DFT results

crystal; theory; remark; shortest adatom–H bond length at the global-minimum site [Å]; zad − z_top(clean) at the lowest-energy site [Å]; net Bader charge at the lowest-energy adsorption site [e]; size of the adatom's Hirshfeld spin moment at its lowest-energy binding site [Bohr magnetons]
In/H/Si(100)-(2×1) (single In adatom, one H per dimer atom); r2SCAN+rVV10; may depend on the cell and k-mesh; 2.88; -0.31; 0.59; 0.00